monoclinic RuLa2LiO6 [P2_1/c], (100) plane strained biaxially by -1.5% / DFT (PBE) (remark: not the ground state) / net spin moment 0.30 Bohr magnetons per atom
trigonal Ga2Ag2SSe3 [P3m1] / PBE+D3(BJ) / volume 24.1 Å³/atom